Within hybrid DFT (HSE06), the (110) surface of FeGaV in I4mm (t_film = 18.1 Å) is found to have an E_vac − E_F of 4.61 eV.